At the DFT (r2SCAN) level, silver chromium disulfide (AgCrS2) in #166 shows a field gradient Vzz (Ag) of -21.1 ×10²¹ V/m², a field gradient's asymmetry (Ag) of 0.00, a field gradient Vzz (Cr) of 1.26 ×10²¹ V/m², a field gradient's asymmetry (Cr) of 0.00, a quadrupole coupling size (Cr) of 4.57 MHz and a highest NQR line (Cr) of 2.29 MHz.